First-principles data

With DFT (r2SCAN), we obtain for CdBeO2 [P-4m2] a structural energy difference relative to the Pmn21 form of 93.14 meV per atom.
With HISS, we obtain for ZrTiSi2 [Pmc21] (remark: doubtful: it includes the strain energy of another functional's geometry) a structural energy difference relative to the Pmn21 form of 27.21 meV per atom.